Computed values

We ran r2SCAN on HSE06 geometries on a vacancy–H defect pair (V(Al)–H(i)) in aluminum nitride (charge 0, spin 1, about Cs symmetry, nucleus: Al with 4 N at 1.84 to 1.92 Å, 4.55 Å from the atom with the most spin) and found that its ²⁷Al C_Q is -4.91 MHz and its spin density integrated over the atom's Voronoi cell is 0.002 electrons.
When Cr on Al's site in alpha-Al2O3 in R-3c (charge 0, spin 3/2, about C3 symmetry, nucleus: Al with 6 O at 1.85 to 1.99 Å, 2.64 Å from the atom with the most spin) is calculated with r2SCAN on HSE06 geometries, the ²⁷Al C_Q is 2.70 MHz and the spin density integrated over the atom's Voronoi cell is 0.002 electrons.